{"formula": "amorphous Y2Si2O7", "case": "reaction Y-O + NH3 → Y-NH2 + H-O of one molecule with one Y-O bond, at one 2.39 Å bond picked for a low transition state, with the attacked Y bonded to 8 O, and the leaving O to 1 Si and 2 Y at angles of 92° and 112° to the bond, in the product", "xc": "r2SCAN+rVV10", "remark": "a learned potential made the glass; other bonds change too", "d(Y–O) between the attacked and leaving atoms [Å]": 3.18, "distance of the molecule's nitrogen atom from the attacked yttrium atom [Å]": 2.33, "separation between the incoming molecule's N and the transferred H [Å]": 2.00, "distance between the leaving O and the transferred H [Å]": 0.98}